Simulation summary

formula	space group	system	theory	maximum host-atom displacement [Å]
AlN	Fm-3m	neutral N interstitial, 32-atom cell	GGA-PBE	0.642